[rev-vdW-DF2] BH2 adsorbed on Ru(10-11): shortest bond from adsorbate B to surface Ru = 2.12 Å, shortest bond from adsorbate H to surface Ru = 1.82 Å, longest B-H bond length within the adsorbate = 1.35 Å
[RPBE] B2H6 adsorbate on a clean RuAl(110) substrate, coverage 1.00 per nm², intact (remark: at best metastable, as a reacted form is lower in r2SCAN+rVV10): shortest bond from adsorbate B to surface Ru = 2.25 Å